Within DFT (r2SCAN), the (11-1) surface of GdO2 in C2/m (ending in O over O and Gd, from the bulk band edges) is found to have a conduction band minimum below the vacuum level of 1.81 eV. Within r2SCAN+rVV10, the (111) surface of C18H30CdN4O6S2 in P-1 (ending in 2 H over OH (out of OH2), H (out of OH2) and C, from the bulk band edges) is found to have a conduction band minimum below the vacuum level of 2.94 eV. A (001) slab of MgRuO4 in P2/c, #13 (terminated by half a plane of O, with half a plane of O, O, MgRu, O, O, O and O beneath, from the bulk band edges) was studied in hybrid DFT (HSE06), where its conduction band minimum below the vacuum level equals 6.77 eV. A (0001) slab of HgGa4Sb4Te in R3m, #160 (terminated by half a plane of Hg, with Te beneath, from the bulk band edges) was studied in hybrid DFT (HSE06), where its conduction band minimum below the vacuum level equals 4.27 eV.